Q: What does PBE+D3(BJ) give for zinc phosphide [Pn-3m, No. 224]?
A: The density of states within about 0.2 eV of the Fermi level is 0.124 states/eV per atom.

Task: estimate the DFT-LDA result for PtCo [Pm-3m, No. 221] (external pressure of 4 GPa).
Answer: density of states within about 0.2 eV of the Fermi level 1.855 states/eV per atom, mean Fermi velocity 2.265 10⁵ m/s, spin polarisation near the Fermi level -69.62 % and largest spin moment on one atom 1.736 μB
Measurements on PtCo (CuAuI type, P4/mmm) at ambient pressure find an ordered moment of 1.6 μB (for Co, ordered).

Task: estimate the DFT (PBEsol) result for Ta2Ni [I4/mcm] (on the lattice of Zr2Ni).
Answer: density of states within about 0.2 eV of the Fermi level 1.101 states/eV per atom

Q: What does DFT-LDA give for Si2CSn [R3m] (at 8 GPa)?
A: The density of states within about 0.2 eV of the Fermi level is 0.248 states/eV per atom and the mean Fermi velocity is 10.32 10⁵ m/s.